Calculated properties

According to r2SCAN+U shifted to the HSE06 gap, FeSnF$_{4}$ [C2/c] has a refractive index extrapolated to infinite wavelength of 1.81, an electronic part of the relative permittivity (ε$_{el}$) of 3.28, a refractive index at a wavelength of 589 nm of 1.89, a birefringence Δn at long wavelengths of 0.166, a birefringence at a wavelength of 589 nm of 0.269 and an E$_{onset}$ (direct absorption, α = 1/μm) of 2.47 eV.

According to r2SCAN+rVV10 shifted to the HSE06 gap, C$_{12}$H$_{14}$N$_{2}$ [P2$_{1}$] has a refractive index extrapolated to infinite wavelength of 1.73, an electronic part of the relative permittivity (ε$_{el}$) of 2.98, a refractive index at a wavelength of 589 nm of 1.76, a birefringence Δn at long wavelengths of 0.075, a birefringence at a wavelength of 589 nm of 0.082 and an Abbe number V$_{d}$ of 29.

According to r2SCAN+rVV10 shifted to the HSE06 gap, RbAgThSe$_{3}$ [Cmcm] has a refractive index extrapolated to infinite wavelength of 2.43, an electronic part of the relative permittivity (ε$_{el}$) of 5.91, a refractive index at a wavelength of 589 nm of 2.61, a birefringence Δn at long wavelengths of 0.188, a birefringence at a wavelength of 589 nm of 0.250 and an Abbe number V$_{d}$ of 9.9.

According to r2SCAN+rVV10 shifted to the HSE06 gap, CsCuThSe$_{3}$ [Cmcm] has a refractive index extrapolated to infinite wavelength of 2.39, an electronic part of the relative permittivity (ε$_{el}$) of 5.72, a refractive index at a wavelength of 589 nm of 2.56, a birefringence Δn at long wavelengths of 0.209, a birefringence at a wavelength of 589 nm of 0.283 and an E$_{onset}$ (direct absorption, α = 1/μm) of 3.00 eV.

At the r2SCAN+U shifted to the HSE06 gap level, CaLa$_{2}$VO$_{6}$ [P2$_{1}$/c] shows a refractive index extrapolated to infinite wavelength of 2.09, an electronic part of the relative permittivity (ε$_{el}$) of 4.36, a refractive index at a wavelength of 589 nm of 2.14, a birefringence Δn at long wavelengths of 0.091, a birefringence at a wavelength of 589 nm of 0.102 and an Abbe number V$_{d}$ of 24.

According to r2SCAN shifted to the HSE06 gap, BaPd$_{2}$SnS$_{4}$ [C2] has a refractive index extrapolated to infinite wavelength of 3.19, an electronic part of the relative permittivity (ε$_{el}$) of 10.2, a birefringence Δn at long wavelengths of 0.917, a birefringence at a wavelength of 589 nm of 1.630, an E$_{onset}$ (direct absorption, α = 1/μm) of 1.62 eV and a calculated absorption onset relative to the band gap of 0.46 eV.

According to r2SCAN shifted to the HSE06 gap, Pd2RuF8 [C2/m] has a refractive index extrapolated to infinite wavelength of 2.00, an electronic part of the relative permittivity (ε$_{el}$) of 3.99, a refractive index at a wavelength of 589 nm of 2.16, a birefringence Δn at long wavelengths of 0.150, a birefringence at a wavelength of 589 nm of 0.277 and an E$_{onset}$ (direct absorption, α = 1/μm) of 2.84 eV.

At the r2SCAN+rVV10 shifted to the HSE06 gap level, BaSnOTe [Pnma] shows a refractive index extrapolated to infinite wavelength of 3.05, an electronic part of the relative permittivity (ε$_{el}$) of 9.30, a refractive index at a wavelength of 589 nm of 4.08, a birefringence Δn at long wavelengths of 0.881, a birefringence at a wavelength of 589 nm of 2.355 and an E$_{onset}$ (direct absorption, α = 1/μm) of 1.59 eV.

According to r2SCAN+rVV10 shifted to the HSE06 gap, Sc2S3 [P-3m1] has a refractive index extrapolated to infinite wavelength of 2.55, an electronic part of the relative permittivity (ε$_{el}$) of 6.51, a refractive index at a wavelength of 589 nm of 2.74, a birefringence Δn at long wavelengths of 0.229, a birefringence at a wavelength of 589 nm of 0.288 and an E$_{onset}$ (direct absorption, α = 1/μm) of 3.33 eV.

According to r2SCAN+rVV10 shifted to the HSE06 gap, Nb$_{3}$SBr$_{7}$ [P3m1] has a refractive index extrapolated to infinite wavelength of 2.65, an electronic part of the relative permittivity (ε$_{el}$) of 7.01, a refractive index at a wavelength of 589 nm of 2.76, a birefringence Δn at long wavelengths of 0.350, a birefringence at a wavelength of 589 nm of 0.810 and an E$_{onset}$ (direct absorption, α = 1/μm) of 1.60 eV.

According to r2SCAN+rVV10 shifted to the HSE06 gap, C15H10F3N5O2 [P-1] has a refractive index extrapolated to infinite wavelength of 1.84, an electronic part of the relative permittivity (ε$_{el}$) of 3.38, a refractive index at a wavelength of 589 nm of 1.96, a birefringence Δn at long wavelengths of 0.352, a birefringence at a wavelength of 589 nm of 0.487 and an E$_{onset}$ (direct absorption, α = 1/μm) of 2.49 eV.

At the r2SCAN shifted to the HSE06 gap level, Y$_{3}$O$_{3}$Te [R$\bar{3}$] shows a refractive index extrapolated to infinite wavelength of 2.82, an electronic part of the relative permittivity (ε$_{el}$) of 7.97, a refractive index at a wavelength of 589 nm of 2.55, a birefringence Δn at long wavelengths of 0.344, a birefringence at a wavelength of 589 nm of 0.873 and an E$_{onset}$ (direct absorption, α = 1/μm) of 1.12 eV.

According to r2SCAN+rVV10 shifted to the HSE06 gap, InTeCl [P2$_{1}$/c] has a refractive index extrapolated to infinite wavelength of 2.50, an electronic part of the relative permittivity (ε$_{el}$) of 6.24, a refractive index at a wavelength of 589 nm of 2.74, a birefringence Δn at long wavelengths of 0.106, a birefringence at a wavelength of 589 nm of 0.170 and an E$_{onset}$ (direct absorption, α = 1/μm) of 2.64 eV.

At the r2SCAN shifted to the HSE06 gap level, Ba$_{2}$Zn$_{2}$AsPO [Cm] shows a refractive index extrapolated to infinite wavelength of 2.81, an electronic part of the relative permittivity (ε$_{el}$) of 7.90, a refractive index at a wavelength of 589 nm of 3.24, a birefringence Δn at long wavelengths of 0.245, a birefringence at a wavelength of 589 nm of 0.406 and an E$_{onset}$ (direct absorption, α = 1/μm) of 2.05 eV.

According to r2SCAN+rVV10 shifted to the HSE06 gap, K2NdSmS4 [P2/m] has a refractive index extrapolated to infinite wavelength of 2.17, an electronic part of the relative permittivity (ε$_{el}$) of 4.73, a refractive index at a wavelength of 589 nm of 2.28, a birefringence Δn at long wavelengths of 0.118, a birefringence at a wavelength of 589 nm of 0.149 and an Abbe number V$_{d}$ of 14.

According to r2SCAN shifted to the HSE06 gap, Ba$_{2}$Sc$_{2}$O$_{5}$ [Pbam] has a refractive index extrapolated to infinite wavelength of 1.97, an electronic part of the relative permittivity (ε$_{el}$) of 3.88, a refractive index at a wavelength of 589 nm of 2.01, a birefringence Δn at long wavelengths of 0.020, a birefringence at a wavelength of 589 nm of 0.022 and an Abbe number V$_{d}$ of 35.

At the r2SCAN+rVV10 shifted to the HSE06 gap level, RbNbOCl$_{4}$ [C2] shows a refractive index extrapolated to infinite wavelength of 1.93, an electronic part of the relative permittivity (ε$_{el}$) of 3.73, a refractive index at a wavelength of 589 nm of 2.00, a birefringence Δn at long wavelengths of 0.105, a birefringence at a wavelength of 589 nm of 0.143 and an Abbe number V$_{d}$ of 17.

At the r2SCAN+rVV10 shifted to the HSE06 gap level, CsTb2Ag3Te5 [Cmcm] shows a refractive index extrapolated to infinite wavelength of 2.89, an electronic part of the relative permittivity (ε$_{el}$) of 8.37, a refractive index at a wavelength of 589 nm of 3.56, a birefringence Δn at long wavelengths of 0.162, a birefringence at a wavelength of 589 nm of 0.219 and an E$_{onset}$ (direct absorption, α = 1/μm) of 2.08 eV.

At the r2SCAN shifted to the HSE06 gap level, CeNF [R-3m] shows a refractive index extrapolated to infinite wavelength of 2.65, an electronic part of the relative permittivity (ε$_{el}$) of 7.00, a refractive index at a wavelength of 589 nm of 3.27, a birefringence Δn at long wavelengths of 0.156, a birefringence at a wavelength of 589 nm of 0.219 and an E$_{onset}$ (direct absorption, α = 1/μm) of 2.24 eV.

According to r2SCAN+rVV10 shifted to the HSE06 gap, K$_{3}$SmTb$_{2}$Te$_{6}$ [C2/m] has a refractive index extrapolated to infinite wavelength of 2.50, an electronic part of the relative permittivity (ε$_{el}$) of 6.26, a refractive index at a wavelength of 589 nm of 2.81, a birefringence Δn at long wavelengths of 0.179, a birefringence at a wavelength of 589 nm of 0.327 and an E$_{onset}$ (direct absorption, α = 1/μm) of 2.81 eV.

At the r2SCAN shifted to the HSE06 gap + SOC level, Cs$_{4}$CaSn$_{3}$Br$_{12}$ [Im$\bar{3}$m] shows a refractive index extrapolated to infinite wavelength of 2.17, an electronic part of the relative permittivity (ε$_{el}$) of 4.72, a refractive index at a wavelength of 589 nm of 2.70, an E$_{onset}$ (direct absorption, α = 1/μm) of 1.77 eV, a calculated absorption onset relative to the band gap of 0.13 eV and an E$_{onset}$ (direct absorption, α = 10/μm) of 2.27 eV.

According to r2SCAN+rVV10 shifted to the HSE06 gap, RbMnScSe$_{3}$ [Cmcm] has a refractive index extrapolated to infinite wavelength of 2.42, an electronic part of the relative permittivity (ε$_{el}$) of 5.84, a refractive index at a wavelength of 589 nm of 2.66, a birefringence Δn at long wavelengths of 0.258, a birefringence at a wavelength of 589 nm of 0.425 and an E$_{onset}$ (direct absorption, α = 1/μm) of 2.74 eV.

According to r2SCAN+U shifted to the HSE06 gap, AlMoO$_{3}$ [P2$_{1}$/m] has a refractive index extrapolated to infinite wavelength of 2.02, an electronic part of the relative permittivity (ε$_{el}$) of 4.08, a refractive index at a wavelength of 589 nm of 2.08, a birefringence Δn at long wavelengths of 0.120, a birefringence at a wavelength of 589 nm of 0.142 and an Abbe number V$_{d}$ of 21.

At the r2SCAN shifted to the HSE06 gap level, K$_{2}$GeTe$_{3}$O$_{12}$ [R$\bar{3}$m] shows a refractive index extrapolated to infinite wavelength of 1.82, an electronic part of the relative permittivity (ε$_{el}$) of 3.31, a refractive index at a wavelength of 589 nm of 1.86, a birefringence Δn at long wavelengths of 0.048, a birefringence at a wavelength of 589 nm of 0.051 and an Abbe number V$_{d}$ of 29.